DFT results

DFT-PBEsol gives La2Y2PSbBi2 (space group P2/m) a cell volume per atom of 30.1 A^3/atom.